## TiPtSe4 (space group P-3m1), Sb substituting for Pt, 1 in 6
LDA results
remark: doubtful: the average over energy may be far from the value at the Fermi level itself, and can even change the other way
density of states within about 0.4 eV of the Fermi energy: 0.335 states/eV per atom

## VTa2CN2 (space group P3m1)
SCAN results
density of states within about 0.4 eV of the Fermi energy: 0.438 states/eV per atom

## MoTaN (space group P4/nmm), P dopant on a N site (P(N)), 1 out of 8
r²SCAN results
density of states within about 0.4 eV of the Fermi energy: 0.264 states/eV per atom

## Zr2N (space group P42/mnm), S dopant on a N site (S(N)), 1 out of 8
LDA results
density of states within about 0.4 eV of the Fermi energy: 0.506 states/eV per atom

## Ta2NbCN2 (space group P1)
r²SCAN+SOC results
density of states within about 0.4 eV of the Fermi energy: 0.218 states/eV per atom

## Ta6ZrC7 (space group C2/m), P dopant on a C site (P(C)) (site 4 of 4), 1 out of 21
GGA-PBE results
density of states within about 0.4 eV of the Fermi energy: 0.311 states/eV per atom

## MnB2 (space group P6/mmm), Mo dopant on a Mn site (Mo(Mn)), 1 out of 8
r²SCAN results
density of states within about 0.4 eV of the Fermi energy: 0.200 states/eV per atom
degree of spin polarisation around E_F: -28.56 %
total magnetization of the cell: 0.902 μ_B
maximum local spin moment: 3.054 μ_B

## SnGe7 (space group P-43m), neutral O interstitial defect (O(i)), supercell of 32 atoms
r²SCAN results
density of states within about 0.4 eV of the Fermi energy: 0.032 states/eV per atom